{"formula": "BeCd₄S₅(132) surface", "sg": "I4̄, no. 82", "xc": "DFT (r2SCAN)", "surface energy [J/m2]": 0.49}